DFT results

cubic Cr3IrN (Pm-3m) by HSE12s => calculated band gap 0.0 eV
tetragonal V3IrRh (I4mm) by r2SCAN => calculated band gap 0.0 eV
monoclinic YLuCl2Br4 (C2), ε_biax = +1.5% in the (001) plane, all other strains zero by r²SCANh => calculated band gap 5.5 eV
monoclinic Bi2SSeTe (Pm) by r²SCAN+D3(BJ) => calculated band gap 0.6 eV